BiLiO2 [Pccm], start: r²SCAN; G0W0 from r2SCAN; minimum over k of Ec(k) − Ev(k) in r2SCAN-based G0W0: 3.71 eV; smallest vertical gap minus band gap by single-shot GW on r2SCAN orbitals: 0.07 eV
KSeCN [P21/c], start: r²SCAN; G0W0 from r2SCAN; minimum over k of Ec(k) − Ev(k) in r2SCAN-based G0W0: 6.60 eV; smallest vertical gap minus band gap by single-shot GW on r2SCAN orbitals: 0.00 eV
2H-MoSe2, start: r²SCAN; G0W0 from r2SCAN; minimum over k of Ec(k) − Ev(k) in r2SCAN-based G0W0: 1.74 eV; smallest vertical gap minus band gap by single-shot GW on r2SCAN orbitals: 0.26 eV [experimental value: smallest direct gap 1.69 eV (2H, single crystal, 77 K, A exciton series limit, E perpendicular to c, exciton absorption series)]
2H-PbI2 [P-3m1], start: r²SCAN; G0W0 from r2SCAN; minimum over k of Ec(k) − Ev(k) in r2SCAN-based G0W0: 3.49 eV; smallest vertical gap minus band gap by single-shot GW on r2SCAN orbitals: 0.00 eV [experimental value: band gap 2.53 eV (2H)]
BaNaP [P-62m]; G0W0 from r2SCAN; minimum over k of Ec(k) − Ev(k) in r2SCAN-based G0W0: 1.82 eV; smallest vertical gap minus band gap by single-shot GW on r2SCAN orbitals: 0.00 eV
matlockite-type SrClF; G0W0 from r2SCAN; minimum over k of Ec(k) − Ev(k) in r2SCAN-based G0W0: 9.29 eV; smallest vertical gap minus band gap by single-shot GW on r2SCAN orbitals: 0.00 eV
CuAu-ordered GaAlAs2 [P-4m2]; G0W0 from r2SCAN; minimum over k of Ec(k) − Ev(k) in r2SCAN-based G0W0: 2.21 eV; smallest vertical gap minus band gap by single-shot GW on r2SCAN orbitals: 0.08 eV
Ca2Na2NCl3 [R-3m]; G0W0 from r2SCAN; minimum over k of Ec(k) − Ev(k) in r2SCAN-based G0W0: 4.12 eV; smallest vertical gap minus band gap by single-shot GW on r2SCAN orbitals: 0.06 eV
NbRb3O4 [Pmn21]; G0W0 from r2SCAN; minimum over k of Ec(k) − Ev(k) in r2SCAN-based G0W0: 5.91 eV; smallest vertical gap minus band gap by single-shot GW on r2SCAN orbitals: 0.05 eV
NaK2H3 [P-3m1], start: r²SCAN; G0W0 from r2SCAN; minimum over k of Ec(k) − Ev(k) in r2SCAN-based G0W0: 6.30 eV; smallest vertical gap minus band gap by single-shot GW on r2SCAN orbitals: 0.13 eV
Rb3GeS3 [C2/m], start: r²SCAN; G0W0 from r2SCAN; minimum over k of Ec(k) − Ev(k) in r2SCAN-based G0W0: 4.35 eV; smallest vertical gap minus band gap by single-shot GW on r2SCAN orbitals: 0.07 eV
HgLuSI [Pmmn], start: r²SCAN; G0W0 from r2SCAN; minimum over k of Ec(k) − Ev(k) in r2SCAN-based G0W0: 2.97 eV; smallest vertical gap minus band gap by single-shot GW on r2SCAN orbitals: 0.03 eV
monoclinic Ti2Nd2O7 [P21], start: r²SCAN; G0W0 from r2SCAN (remark: 4f levels left out); minimum over k of Ec(k) − Ev(k) in r2SCAN-based G0W0: 4.93 eV; smallest vertical gap minus band gap by single-shot GW on r2SCAN orbitals: 0.00 eV
SnAgBSe4 [I-4]; G0W0 from r2SCAN; minimum over k of Ec(k) − Ev(k) in r2SCAN-based G0W0: 2.22 eV; smallest vertical gap minus band gap by single-shot GW on r2SCAN orbitals: 0.07 eV
IrSCl [Pmmn], start: r²SCAN; G0W0 from r2SCAN; minimum over k of Ec(k) − Ev(k) in r2SCAN-based G0W0: 1.09 eV; smallest vertical gap minus band gap by single-shot GW on r2SCAN orbitals: 0.08 eV
Ba3SbI3 [Pm-3m], start: r²SCAN; G0W0 from r2SCAN; minimum over k of Ec(k) − Ev(k) in r2SCAN-based G0W0: 1.97 eV; smallest vertical gap minus band gap by single-shot GW on r2SCAN orbitals: 0.00 eV